First-principles data

| Compound | Space group | System | Method | Result |
|---|---|---|---|---|
| Hg5Se3Te2 | Imm2 | under 1 GPa | DFT-r2SCAN | volume 31.3 Å³/atom |
| Ta5W4Ni | P4/mmm | - | PET-OMat-S (machine-learned potential) | bulk modulus 227 GPa |
| C22H14N2 | P21/c | under 4 GPa | r2SCAN+rVV10 | hole mass (harmonic mean over directions) 1.634 m_e |
| WTe2 | P-6m2 | -1% biaxial strain in the (0001) plane | TASK | hole mass (harmonic mean over directions) 0.585 m_e |
| Zn4SSe2Te | P-4m2 | - | TASK | mean electron mass 0.18 m_e |
| BaSrS2O8 | P-3m1 | - | SevenNet-0 (machine-learned potential) | elastic constant C44 25.54 GPa; Poisson's ratio (Hill average) 0.327; longitudinal speed of sound in a polycrystal 4.676 km/s; transverse speed of sound in a polycrystal 2.370 km/s; elastic Debye temperature 304.6 K |
| IrAl2 | Fm-3m | - | WC | density of states within about 0.2 eV of the Fermi level 0.418 states/eV per atom; mean Fermi velocity 8.480 10⁵ m/s |
| Zr2WNb2C5 | R-3m | - | PET-OMAD-S (machine-learned potential) | volume 11.4 Å³/atom |